Calculated properties

LMBJ predicts that Se substituting for Ge (6-fold site) in CaGe2O5 (Pbam) (1 in 8) has a calculated widest band gap in the vicinity of the Fermi level of 3.849 eV and a calculated HOMO-LUMO gap of 3.849 eV.
HSE06 gives substitutional arsenic on the oxygen site (As_O) in pyrite IrO₂ (substituted fraction x = 1/16) a density of states within about 0.4 eV of the Fermi energy of 0.411 states/eV per atom.